First-principles data

tetragonal ordered Sr₀.₅Ca₂.₅Zn₂ (space group P4/mmm), (110) slab, 10.4 Å thick layer by hybrid DFT (HSE06) (remark: doubtful) -> electronic DOS in a window of about ±0.2 eV centered on the Fermi energy 0.781 states/eV per atom
trigonal ordered Sr₀.₂₅Ca₀.₇₅Cu (space group P3m1), (112̄0) slab, 10.4 Å thick layer by HISS (remark: doubtful) -> electronic DOS in a window of about ±0.2 eV centered on the Fermi energy 0.427 states/eV per atom
tetragonal TaMn₄Al₃ (space group P4/mmm) by DFT (r2SCAN) -> electronic DOS in a window of about ±0.2 eV centered on the Fermi energy 0.499 states/eV per atom, spin polarisation near the Fermi level -32.77 %, largest local spin magnetic moment μ_spin 3.465 Bohr magnetons
TiAl2 (space group Pmmn) by r2SCAN+rVV10 -> electronic DOS in a window of about ±0.2 eV centered on the Fermi energy 0.632 states/eV per atom
orthorhombic ScNiSn (space group Pnma), (100) slab, 6.6 Å thick layer by DFT (PBEsol) -> electronic DOS in a window of about ±0.2 eV centered on the Fermi energy 0.899 states/eV per atom
Fe₅Pt₅Pd₂, (100) film, ≈12-Å-thick layer with the outermost Fe substituted by Mn, indices in the ordered crystal's lattice basis by DFT (PBEsol) -> electronic DOS in a window of about ±0.2 eV centered on the Fermi energy 0.874 states/eV per atom, spin polarisation near the Fermi level -35.39 %, largest local spin magnetic moment μ_spin 3.883 Bohr magnetons
cubic TiCrIrZn (space group F4̄3m), (110) slab, 10.7 Å thick layer by TM -> electronic DOS in a window of about ±0.2 eV centered on the Fermi energy 0.597 states/eV per atom, spin polarisation near the Fermi level -9.25 %, largest local spin magnetic moment μ_spin 3.236 Bohr magnetons
NiAu2, (001) film, about 13 Å thick, with Ag for the outermost Au by DFT-LDA -> electronic DOS in a window of about ±0.2 eV centered on the Fermi energy 0.876 states/eV per atom, spin polarisation near the Fermi level -26.01 %, largest local spin magnetic moment μ_spin 0.187 Bohr magnetons
BaRuIrAs₂, (100) film, thickness ≈ 8 Å, Co substituted for the outermost Ru by HSEsol -> electronic DOS in a window of about ±0.2 eV centered on the Fermi energy 0.103 states/eV per atom, spin polarisation near the Fermi level 17.95 %, largest local spin magnetic moment μ_spin 1.497 Bohr magnetons
Fe₆Co, (11-20) film, roughly 10 Å in thickness, a {321} face of the cubic parent, outermost iron substituted with ruthenium by DFT (PBEsol) -> electronic DOS in a window of about ±0.2 eV centered on the Fermi energy 1.204 states/eV per atom, spin polarisation near the Fermi level 3.66 %, largest local spin magnetic moment μ_spin 2.672 Bohr magnetons
tetragonal Sc₂CuGa₂ (space group P4/mbm), (100) slab, 9.7 Å thick layer by hybrid DFT (HSE06) -> electronic DOS in a window of about ±0.2 eV centered on the Fermi energy 0.514 states/eV per atom
Ca2Pd (space group P-62m) by DFT (PBEsol) -> electronic DOS in a window of about ±0.2 eV centered on the Fermi energy 0.483 states/eV per atom, arithmetic mean of the Voigt and Reuss shear moduli 17.77 GPa, E_Hill 46.69 GPa, C11 61.50 GPa, C12 32.90 GPa, C13 33.37 GPa
trigonal Ru₃Ir₂Co (space group P3̄m1) by r2SCAN+rVV10 -> electronic DOS in a window of about ±0.2 eV centered on the Fermi energy 1.007 states/eV per atom, spin polarisation near the Fermi level -4.50 %, largest local spin magnetic moment μ_spin 1.982 Bohr magnetons
tetragonal HfPd₄Au₄ (space group I4/mmm) by vdW-DF3-opt2 -> electronic DOS in a window of about ±0.2 eV centered on the Fermi energy 0.231 states/eV per atom
BaCuSi (space group P-6m2) by AM05 -> electronic DOS in a window of about ±0.2 eV centered on the Fermi energy 0.740 states/eV per atom, avg. Fermi velocity vF 3.947 10⁵ m/s
Sr₆MgAg, (100) film, ~9 Å thick ({110} of the parent tetragonal lattice), outermost Mg replaced by In by DFT (PBEsol) (remark: doubtful) -> electronic DOS in a window of about ±0.2 eV centered on the Fermi energy 1.301 states/eV per atom
monoclinic Ca₂AgCu₂ (space group C2/c), (100) slab, 14.2 Å thick layer by AM05 -> electronic DOS in a window of about ±0.2 eV centered on the Fermi energy 0.476 states/eV per atom
monoclinic BaAu₄As₂ (space group C2/m), (100) slab, 12.0 Å thick layer by hybrid DFT (HSE06) -> electronic DOS in a window of about ±0.2 eV centered on the Fermi energy 0.096 states/eV per atom
orthorhombic TiMoAl₂ (space group Imm2) by hybrid DFT (HSE06) -> electronic DOS in a window of about ±0.2 eV centered on the Fermi energy 0.455 states/eV per atom, avg. Fermi velocity vF 3.694 10⁵ m/s
tetragonal ZrNi₂Si₂ (space group I4/mmm), (100) slab, 7.5 Å thick layer by DFT (r2SCAN) -> electronic DOS in a window of about ±0.2 eV centered on the Fermi energy 0.802 states/eV per atom
trigonal VMoP₂ (space group P3̄m1), (101̄0) slab, 5.4 Å thick layer by DFT (PBEsol) -> electronic DOS in a window of about ±0.2 eV centered on the Fermi energy 0.702 states/eV per atom
hexagonal Sr₅Mg (space group P6̄2m), (101̄0) slab, 18.2 Å thick layer by BLYP (remark: doubtful) -> electronic DOS in a window of about ±0.2 eV centered on the Fermi energy 0.696 states/eV per atom
cubic HfCu₂In (space group Fm3̄m), (110) slab, 8.9 Å thick layer by r2SCAN+SOC -> electronic DOS in a window of about ±0.2 eV centered on the Fermi energy 0.424 states/eV per atom
Ag4In (space group R-3m), (10-11) surface, 10.3 Å film by HSEsol (remark: doubtful) -> electronic DOS in a window of about ±0.2 eV centered on the Fermi energy 0.238 states/eV per atom
cubic ScHfCuGa (space group F4̄3m), (110) slab, 4.6 Å thick layer by DFT (r2SCAN) (remark: doubtful) -> electronic DOS in a window of about ±0.2 eV centered on the Fermi energy 0.649 states/eV per atom, largest local spin magnetic moment μ_spin 0.356 Bohr magnetons
trigonal Ni₂CuIn₂ (space group P3̄m1), (101̄0) slab, 14.3 Å thick layer by hybrid DFT (HSE06) -> electronic DOS in a window of about ±0.2 eV centered on the Fermi energy 0.388 states/eV per atom
orthorhombic IrCo₄Al₅ (space group Cmmm), (010) slab, 10.1 Å thick layer by DFT (PBEsol) -> electronic DOS in a window of about ±0.2 eV centered on the Fermi energy 0.604 states/eV per atom
LaSn, (001) film, approximately 13 Å thick by HSEsol -> electronic DOS in a window of about ±0.2 eV centered on the Fermi energy 0.491 states/eV per atom
monoclinic Ca₄IrPt (space group C2/c), (001) slab, 7.8 Å thick layer by DFT (r2SCAN) -> electronic DOS in a window of about ±0.2 eV centered on the Fermi energy 0.578 states/eV per atom
NiAu2Zn (space group P4mm), (110) surface, 8.1 Å film by DFT (PBEsol) -> electronic DOS in a window of about ±0.2 eV centered on the Fermi energy 0.489 states/eV per atom
tetragonal Pt₂Pd₃Cu (space group P4/mmm), (110) slab, 7.8 Å thick layer by DFT (r2SCAN) -> electronic DOS in a window of about ±0.2 eV centered on the Fermi energy 1.353 states/eV per atom
tetragonal PdSn₄ (space group P4/nbm), (101) slab, 8.5 Å thick layer by HISS -> electronic DOS in a window of about ±0.2 eV centered on the Fermi energy 0.278 states/eV per atom